crystal & space group & case & method & calculated band gap [eV] \\
\hline
MgScTiCSn & Pmmm & +1.5% uniaxial strain along [010] & HSE06 & 0.00 \\